Calculations on an O atom (bonded to 1 In, 1 Ga and 2 Zn; 3.14 Å from the defect) at an O vacancy holding one H (charge -1; as H on metal; the missing O was bonded to 2 In and 1 Zn; nearest metals Zn at 1.7 Å, In at 1.7 Å, In at 2.3 Å, Zn at 3.2 Å and In at 3.3 Å) in amorphous InGaZnO4 of low density (5.53 g/cm³) with LAK on r2SCAN geometries (remark: such values missed their lab check; a learned potential made the glass; metals trap two of the electrons, and in HSE06 such forms are almost never as stable as charge +1; the sign means little, as η is near 1) yield a ¹⁷O quadrupolar coupling constant C_Q of 3.91 MHz. Calculations on Al on Si's site next to a vacancy of Si in diamond cubic Si [Fd-3m] (charge -2, spin 1/2, about C2h symmetry, nucleus: Si with 3 Si at 2.35 to 2.41 Å and 1 Al at 2.74 Å, with the most spin, mean of 4 alike) with r2SCAN on HSE06 geometries (remark: the isotropic part lacks core polarization) yield a Si-29 contact hyperfine constant of -154 MHz and a ²⁹Si anisotropic HFCC A_aniso (A∥ = A_iso + 2A_aniso) of -15.0 MHz.